When Be1 O4 Pb1 Si1 (Cc, no. 9) is calculated with r²SCAN, the crystal density is 5.91 g/cm^3, the energy above the convex hull of competing phases is 5 meV per atom and the cohesive energy of the solid is 5.78 eV atom⁻¹.

When Nb1 Pb1 Te2 (P6̄m2, no. 187) is calculated with r2SCAN+rVV10 (remark: the magnetic order is undecided), the maximum magnetic moment on an individual atom is 0.15 Bohr magnetons, the μ_0M_s is 0.03 T, the magnitude of the spin polarisation of the Fermi-level density of states is 35 % and the ferromagnetic stabilization energy relative to the lowest competing magnetic order is 1 meV per magnetic atom.